First-principles data

| compound | symmetry | system | functional | remark | ΔEf [eV/atom] |
|---|---|---|---|---|---|
| CaP2S4 | I4/m, no. 87 | - | RPA@r2SCAN | - | -0.31 |
| PtNb | Pm-3m, no. 221 | - | WC | - | -0.28 |
| SnWS2Se2 | C2/m | - | DFT-r2SCAN | doubtful: it includes the strain energy of another functional's geometry | -0.40 |
| AlCr8 | I4/mmm, no. 139 | - | PET-OMat-S (machine-learned potential) | - | -0.02 |
| Cs2NaTa3O9 | P-3m1 | - | MACE-MPA-0 (machine-learned potential) | - | -2.60 |
| MnLi2Cl4 | I-4, no. 82 | - | SCAN | doubtful: it includes the strain energy of another functional's geometry | -1.82 |
| Ga3InSbAs3 | P1, no. 1 | - | DFT-r2SCAN | - | -0.36 |
| Sn2Pd2Nd | I4/mmm, no. 139 | - | PET-OMat-S (machine-learned potential) | - | -0.72 |
| SnAl2ZnN4 | Cm, no. 8 | - | r2SCAN+D3(BJ) | - | -0.85 |
| ordered YSn0.75Si1.25 | C2, no. 5 | - | DFT-r2SCAN | - | -0.43 |
| Co2AlSi | Fm-3m | spins ferromagnetic | DFT (LDA) | - | -0.67 |
| AlCoCuMn | F-43m, no. 216 | - | SevenNet-0 (machine-learned potential) | - | -0.21 |
| Ga4FeSc2Ge2 | I4/mmm, no. 139 | - | GAM | - | -0.33 |
| Al3Au8Mg4Si | Pm-3m, no. 221 | - | DFT-HSE06 | doubtful: it includes the strain energy of another functional's geometry | -0.39 |
| BaPdBi2 | Cmcm | - | optPBE-vdW | doubtful: it includes the strain energy of another functional's geometry | -0.66 |
| Ag2Pt5Zr | I4/mmm, no. 139 | - | MACE-MPA-0 (machine-learned potential) | - | -0.50 |